a 5-layer stack of WS2 in AbA BcB CaC AbA CaC stacking, sites lettered from the bottom, anions in capitals by r2SCAN+rVV10 (remark: not checked against measurements) -> change in average atomic-site electrostatic potential from layer 4 to layer 5 (numbered from the bottom up) 46.0 mV, Δn_e transferred upwards from layer 4 to layer 5 -1.65 ×10¹² cm⁻²
6-layer WSe2 slab with the stacking sequence AbA BcB AbA BcB AbA BcB, sites lettered from the bottom, anions in capitals by r2SCAN+rVV10 (remark: not checked against measurements) -> change in average atomic-site electrostatic potential from layer 4 to layer 5 (numbered from the bottom up) 46.7 mV, Δn_e transferred upwards from layer 4 to layer 5 -1.51 ×10¹² cm⁻², change in average atomic-site electrostatic potential from layer 5 to layer 6 (numbered from the bottom up) -54.0 mV, Δn_e transferred upwards from layer 5 to layer 6 1.52 ×10¹² cm⁻²
5-layer stack of BN in Ab Bc Cb Bc Ca stacking, sites lettered from the bottom, anions in capitals by r2SCAN+rVV10 (remark: not checked against measurements) -> change in average atomic-site electrostatic potential from layer 4 to layer 5 (numbered from the bottom up) 90.9 mV, Δn_e transferred upwards from layer 4 to layer 5 -2.96 ×10¹² cm⁻²